Simulation summary

Task: estimate the G0W0@r2SCAN, with the vacuum from r2SCAN result for Y2MgGeO6(10-10) (space group R3) (remark: a learned potential puts a cut that couldn't be used 0.13 J/m² lower).
Answer: G0W0 electron affinity of the most stable surface 0.03 eV and ionisation energy of the most stable surface (G₀W₀) 7.36 eV